Simulation summary

TiN(111), with a full layer of NH in the places of the next N, reaction N-H* + AlMe3 → N-AlMe2* + CH4 (first ligand exchange), 0.93 nm² cell | r²SCAN+rVV10 | formed Al-N bond length in the final state (FS) 1.91 angstrom